DFT results

rev-vdW-DF2 gives CH<sub>2</sub>C(O)CHC(CH<sub>2</sub>)O adsorbed on Ru(0001) with an O precoverage of 3.9 nm⁻² (periodic surface cell of 1.02 square nanometres) a net Bader charge on the adsorbate of -0.99 e, a work function change on adsorption of -0.23 eV and a highest harmonic wavenumber of the adsorbate of 3105 cm-1.

r²SCAN+rVV10 gives AlEt3 adsorbed on bare NiAl(110) (coverage 1.08 × 10¹⁴ cm⁻², molecular state) a net Bader charge on the adsorbate of -0.18 e and a work function change on adsorption of -0.35 eV.

rev-vdW-DF2 gives the CHCHC(C)O/Mo(321) adsorption system a net Bader charge on the adsorbate of -2.30 e, a work function change on adsorption (one adsorbate per 1.11 nm²) of -0.03 eV and a highest harmonic wavenumber of the adsorbate of 2999 cm-1.

rev-vdW-DF2 predicts that the rhodium adatom on Rh(111) with preadsorbed silicon at an areal density of 15.9 Si atoms/nm² (periodic surface cell of 1.01 square nanometres) has a net Bader charge on the adsorbate of -1.08 e, a work function change on adsorption of -0.33 eV and a highest harmonic wavenumber of the adsorbate of 206 cm-1.

r²SCAN+rVV10 gives the SiH<sub>3</sub> adsorption complex on clean Ir(111) (coverage 0.98 × 10¹⁴ cm⁻², molecular state) (remark: at best metastable, as a reacted form is lower in r2SCAN+rVV10) a net Bader charge on the adsorbate of 0.50 e, a work function change on adsorption of 0.02 eV and a magnitude of the adsorbate's Hirshfeld spin moment of 0.00 μB.

rev-vdW-DF2 predicts that Ta((CH3)3CN)(N(CH3)2)2 adsorbed on N-terminated ε-TaN(10-11) has a net Bader charge on the adsorbate of -0.26 e, a work function change on adsorption (one adsorbate per 1.96 nm²) of -0.82 eV and a highest harmonic wavenumber of the adsorbate of 3064 cm-1.

r²SCAN+rVV10 predicts that H<sub>2</sub>O adsorbed on a fluorinated α-Al<sub>2</sub>O<sub>3</sub>(0001) surface bearing 5.1 terminal F/nm² and 5.1 bridging F/nm² (coverage 0.73 × 10¹⁴ cm⁻², molecular state) (remark: a bond of the surface opens) has a net Bader charge on the adsorbate of 0.01 e and a vacuum level shift on adsorption of -1.00 eV.

r²SCAN+rVV10 predicts that CoCp(CO)2 adsorbed on bare Si(100), with buckled dimers (p(2×2)) (coverage 0.85 × 10¹⁴ cm⁻², molecular state) (remark: partly dissociated, with a bond stretched by over 18%) has a net Bader charge on the adsorbate of -0.70 e and a vacuum level shift on adsorption of -0.98 eV.